First-principles data

Crystal  Symmetry  System  Method  Result
W$_2$HfS$_3$Se$_3$  -  freestanding sheet, under an in-plane biaxial strain of +1%  GGA-PBEsol  energy relative to the unstrained cell 2.763 meV/atom; mean in-plane stress, positive in tension 1.368 N/m
Cu$_3$Au$_7$  #5  -1.5% (100) biaxial strain  SevenNet-l3i5 (machine-learned potential)  energy relative to the unstrained cell 2.890 meV/atom; mean in-plane stress, positive in tension -1.825 GPa